Computed values

According to diffusion Monte Carlo on cohesion (with LDA's fixed nodes), Ba2H3I (space group P-3m1) has a DMC cohesive energy of 3.16 eV atom⁻¹.
According to r2SCAN+rVV10, AgTe5 (space group Cmcm) has a V/N of 29.5 Å³/atom.
At the r2SCAN level, SeSi2 (space group Cmcm) shows a shear modulus G of 21 GPa and a Young's modulus E of 50 GPa.
At the diffusion Monte Carlo on cohesion (with LDA's fixed nodes, against r2SCAN) level, Br2Ca3Si (space group C2/m) shows a DMC correction to the cohesive energy of -0.16 eV atom⁻¹.
At the r2SCAN level, the (102) surface of chalcopyrite MgSnAs2 (space group I-42d) shows a surface energy per unit area of 0.68 J/m2.
According to r2SCAN, BaH6Pt (space group R-3m) has a V/N of 12.1 Å³/atom.
According to r2SCAN, B2CeRu (space group Pnma) has a formation energy of -0.61 eV atom⁻¹.
According to TASK, KNa4Cl5 (space group R-3m) has a computed band gap of 8.70 eV.